DD-PBE0 on HSE06 geometries predicts that a pair made of a Zn-for-Al substitution and a vacancy on the Al sublattice (Zn_Al–V_Al) in w-aluminium nitride (charge -1, spin 3/2, about Cs symmetry, nucleus: Al with 4 N at 1.83 to 1.90 Å, 3.86 Å from the atom with the most spin, mean of 2 alike) (remark: the isotropic part lacks core polarization) has an isotropic hyperfine parameter a for ²⁷Al of -7.68 MHz and an axial part b of the aluminum-27 hyperfine interaction (A∥ = A_iso + 2b) of 0.43 MHz.